First-principles data

## Ge (germanium) (Fd3̄m), Bi replacing Ge at the 90° Lomer dislocation, Burgers vector 1/2⟨110⟩, line along ⟨110⟩, glide plane (001), core structure: 5/7 ring, one defect per 16.1 Å of line
HSE06 on r2SCAN geometries results
remark: the same calculation in r2SCAN missed its lab check in Si; an electronic state is unsure; the crystal between the cell's cores is strongly sheared
binding energy to the dislocation (positive if they attract, Fermi level 0.05 eV above the valence band): 0.70 eV
binding energy to the dislocation (positive if they attract, Fermi level 0.14 eV above the valence band): 0.70 eV

## InP (indium phosphide) (F4̄3m), missing indium atom in the indium-terminated core of the 90° Shockley partial, Burgers vector 1/6⟨112⟩, line along ⟨110⟩, glide plane (111), core structure: glide set, with the double-period reconstruction, one defect per 16.7 Å of line
r²SCAN results
remark: this method missed its lab check in Si; includes the potential of a charged line, which depends on the cell; a neighbour fills the vacancy at the core or in the bulk
binding energy to the dislocation (positive if they attract, charge +1): 2.26 eV

## Si (Fd-3m), interstitial Na at the 30° Shockley partial, Burgers vector 1/6⟨112⟩, line along ⟨110⟩, glide plane (111), core structure: glide set, with its core atoms paired along the line, one defect per 15.4 Å of line
dielectric-dependent r2SCAN hybrid on r2SCAN geometries results
remark: the same calculation in r2SCAN missed its lab check
binding energy to the dislocation (positive if they attract, charge +1): 1.75 eV

## ZnO (P63mc), Na on Zn's site at the threading screw (c-type) dislocation, Burgers vector [0001], line along [0001], lowest core structure found, one defect per 10.4 Å of line
HSE06 on r2SCAN geometries results
remark: the same calculation in r2SCAN missed its lab check in Si
binding energy to the dislocation (positive if they attract, Fermi level 0.39 eV above the valence band): 2.90 eV
binding energy to the dislocation (positive if they attract, Fermi level 2.42 eV above the valence band): 1.42 eV

## ZnS (zinc sulphide) (F4̄3m), Ag interstitial at the perfect screw (0°) dislocation, Burgers vector 1/2⟨110⟩, line along ⟨110⟩, core structure: shuffle set, in the middle of a six-membered ring, one defect per 15.2 Å of line
HSE06 on r2SCAN geometries results
remark: the same calculation in r2SCAN missed its lab check in Si; the core shifts or is rebuilt, so it depends on the defects' spacing
binding energy to the dislocation (positive if they attract, charge +1): 1.14 eV
binding energy to the dislocation (positive if they attract, charge -1): 2.32 eV

## Zr (zirconium) (P6₃/mmc), Al_Zr at an edge ⟨a⟩ dislocation with a prismatic glide plane, dislocation with 1/3⟨11-20⟩ Burgers vector on the (11̄00) slip plane, line sense along [0001], supercell length 10.2 Å per defect along the line
RPBE on PBEsol geometries results
remark: the same calculation in r2SCAN missed its lab check in other metals
binding energy to the dislocation (positive if they attract): 0.40 eV

## GaAs (F-43m), Cd on Ga's site at the Ga core of the 90° Shockley partial, Burgers vector 1/6⟨112⟩, line along ⟨110⟩, glide plane (111), core structure: glide set, with the double-period reconstruction, one defect per 16.0 Å of line
HSE06 on r2SCAN geometries results
remark: the same calculation in r2SCAN missed its lab check in Si; includes the potential of a charged line, which depends on the cell
binding energy to the dislocation (positive if they attract, Fermi level 0.45 eV above the valence band): 0.88 eV
binding energy to the dislocation (positive if they attract, Fermi level 1.19 eV above the valence band): 0.22 eV

## C (carbon) (Fd3̄m), O on an interstitial site at the Shockley partial with a 90° angle between Burgers vector and dislocation line, Burgers vector 1/6⟨112⟩, line along ⟨110⟩, glide plane (111), core structure: glide set, with the double-period reconstruction, one defect per 10.1 Å of line
r²SCAN results
remark: this method missed its lab check in Si
binding energy to the dislocation (positive if they attract, Fermi level 0.01 eV above the valence band): 5.88 eV
binding energy to the dislocation (positive if they attract, Fermi level 3.88 eV above the valence band): 5.88 eV

## AlSb (aluminum antimonide) (F4̄3m), germanium on the aluminum sublattice at the Al-core 30° Shockley partial dislocation, Burgers vector 1/6⟨112⟩, line along ⟨110⟩, glide plane (111), core structure: glide set, with its core atoms paired along the line, one defect per 17.5 Å of line
r²SCAN results
remark: this method missed its lab check in Si; includes the potential of a charged line, which depends on the cell
binding energy to the dislocation (positive if they attract, Fermi level 0.14 eV above the valence band): 0.92 eV
binding energy to the dislocation (positive if they attract, Fermi level 1 eV above the valence band): 0.87 eV

## SiC (silicon carbide) (F4̄3m), He interstitial at the Si-core Lomer dislocation, Burgers vector 1/2⟨110⟩, line along ⟨110⟩, glide plane (001), core structure: 5/7 ring, one defect per 12.3 Å of line
dielectric-dependent r2SCAN hybrid on r2SCAN geometries results
remark: the same calculation in r2SCAN missed its lab check in Si; the crystal between the cell's cores is strongly sheared
binding energy to the dislocation (positive if they attract, charge 0): 1.51 eV

## Nb (niobium) (Im3̄m), Nb on an interstitial site at the 90° (edge) 1/2⟨111⟩ dislocation, Burgers vector b = 1/2⟨111⟩, ξ = ⟨112⟩, glide on (110), linear defect density of 1 per 8.0 Å
RPBE on PBEsol geometries results
remark: the same calculation in r2SCAN missed its lab check in other metals; may not be converged with the cell's size
binding energy to the dislocation (positive if they attract): 3.19 eV

## GaN (gallium nitride) (P6₃mc), interstitial O at the core of the pure screw threading dislocation with b = [0001], b = [0001], u = [0001], lowest-energy core of those found, linear defect density 1/(10.4 Å)
HSE06 on r2SCAN geometries results
remark: the same calculation in r2SCAN missed its lab check in Si; the core shifts or is rebuilt, so it depends on the defects' spacing
binding energy to the dislocation (positive if they attract, Fermi level 1.36 eV above the valence band): 4.22 eV
binding energy to the dislocation (positive if they attract, Fermi level 3.07 eV above the valence band): 3.48 eV

## AlN (aluminum nitride) (P6₃mc), cobalt on the aluminum sublattice at a threading screw dislocation with b = [0001], b = [0001], u = [0001], lowest-energy core of those found, linear defect density 1/(10.0 Å)
r²SCAN results
remark: this method missed its lab check in Si
binding energy to the dislocation (positive if they attract, Fermi level 1.18 eV above the valence band): 2.47 eV
binding energy to the dislocation (positive if they attract, Fermi level 3.33 eV above the valence band): 2.25 eV

## ZnSe (zinc selenide) (F4̄3m), copper on the zinc sublattice at the Zn-core 30° Shockley partial dislocation, Burgers vector 1/6⟨112⟩, line along ⟨110⟩, glide plane (111), core structure: glide set, unreconstructed, one defect per 16.0 Å of line
dielectric-dependent r2SCAN hybrid on r2SCAN geometries results
remark: the same calculation in r2SCAN missed its lab check in Si; includes the potential of a charged line, which depends on the cell
binding energy to the dislocation (positive if they attract, charge -1): 0.92 eV

## GaSb (gallium antimonide) (F4̄3m), Fe_Ga substitutional defect at a 90° Shockley partial with Sb core, Burgers vector 1/6⟨112⟩, line along ⟨110⟩, glide plane (111), core structure: glide set, with the double-period reconstruction, one defect per 17.3 Å of line
HSE06 on r2SCAN geometries results
remark: the same calculation in r2SCAN missed its lab check in Si; includes the potential of a charged line, which depends on the cell; an electronic state is unsure
binding energy to the dislocation (positive if they attract, charge -1): 0.62 eV

## Ta (tantalum) (Im3̄m), interstitial tantalum atom at the 71° 1/2⟨111⟩ dislocation (mixed character), Burgers vector b = 1/2⟨111⟩, ξ = ⟨111⟩, glide on (110), linear defect density of 1 per 8.5 Å
r2SCAN on PBEsol geometries results
remark: this method missed its lab check; may not be converged with the cell's size
binding energy to the dislocation (positive if they attract): 3.89 eV

## BAs (boron arsenide) (F4̄3m), nitrogen on the arsenic sublattice at the As-core 30° Shockley partial dislocation, Burgers vector 1/6⟨112⟩, line along ⟨110⟩, glide plane (111), core structure: glide set, with its core atoms paired along the line, one defect per 13.5 Å of line
HSE06 on r2SCAN geometries results
remark: the same calculation in r2SCAN missed its lab check in Si
binding energy to the dislocation (positive if they attract, charge 0): 0.86 eV

## Au (gold) (Fm3̄m), tungsten replacing gold at the pure edge (1/2)⟨110⟩ dislocation, Burgers vector b = 1/2⟨110⟩, ξ = ⟨112⟩, glide on (111), linear defect density of 1 per 10.0 Å
r2SCAN on PBEsol geometries results
remark: this method missed its lab check in other metals; only the best place tried, as it's hardly bound or is repelled
binding energy to the dislocation (positive if they attract): 0.01 eV

## BP (boron phosphide) (F4̄3m), germanium on the phosphorus sublattice at the P-core 30° Shockley partial dislocation, Burgers vector 1/6⟨112⟩, line along ⟨110⟩, glide plane (111), core structure: glide set, with its core atoms paired along the line, one defect per 12.8 Å of line
r²SCAN results
remark: this method missed its lab check in Si; includes the potential of a charged line, which depends on the cell
binding energy to the dislocation (positive if they attract, Fermi level 0.15 eV above the valence band): 0.92 eV
binding energy to the dislocation (positive if they attract, Fermi level 1.15 eV above the valence band): 0.92 eV

## Al (aluminum) (Fm3̄m), iridium replacing aluminum at the pure edge (1/2)⟨110⟩ dislocation, Burgers vector b = 1/2⟨110⟩, ξ = ⟨112⟩, glide on (111), linear defect density of 1 per 9.8 Å
r2SCAN on PBEsol geometries results
remark: this method missed its lab check
binding energy to the dislocation (positive if they attract): 0.28 eV

## ZnTe (zinc telluride) (F4̄3m), S_Te substitutional defect at a 30° Shockley partial with Zn core, Burgers vector 1/6⟨112⟩, line along ⟨110⟩, glide plane (111), core structure: glide set, unreconstructed, one defect per 17.3 Å of line
HSE06 on r2SCAN geometries results
remark: the same calculation in r2SCAN missed its lab check in Si
binding energy to the dislocation (positive if they attract, Fermi level 0.5 eV above the valence band): 0.20 eV
binding energy to the dislocation (positive if they attract, Fermi level 1.39 eV above the valence band): 0.23 eV

## Ag (silver) (Fm3̄m), chromium replacing silver at the pure edge (1/2)⟨110⟩ dislocation, Burgers vector b = 1/2⟨110⟩, ξ = ⟨112⟩, glide on (111), linear defect density of 1 per 9.9 Å
r2SCAN on PBEsol geometries results
remark: this method missed its lab check; only the best place tried, as it's hardly bound or is repelled
binding energy to the dislocation (positive if they attract): -0.01 eV

## AlAs (aluminum arsenide) (F4̄3m), arsenic on the aluminum sublattice at the Al core of an undissociated 60° perfect dislocation, Burgers vector 1/2⟨110⟩, line along ⟨110⟩, glide plane (111), core structure: glide set, with a 5/7 ring and a single period, one defect per 16.1 Å of line
HSE06 on r2SCAN geometries results
remark: the same calculation in r2SCAN missed its lab check in Si
binding energy to the dislocation (positive if they attract, Fermi level 0.43 eV above the valence band): 2.09 eV
binding energy to the dislocation (positive if they attract, Fermi level 1.48 eV above the valence band): 3.32 eV

## GaP (gallium phosphide) (F4̄3m), Cu dopant on the Ga sublattice at the P-core Lomer dislocation (pure edge), Burgers vector 1/2⟨110⟩, line along ⟨110⟩, glide plane (001), core structure: 5/7 ring, one defect per 15.4 Å of line
r²SCAN results
remark: this method missed its lab check in Si; includes the potential of a charged line, which depends on the cell; the crystal between the cell's cores is strongly sheared
binding energy to the dislocation (positive if they attract, Fermi level 0.34 eV above the valence band): 0.98 eV
binding energy to the dislocation (positive if they attract, Fermi level 1.14 eV above the valence band): 1.27 eV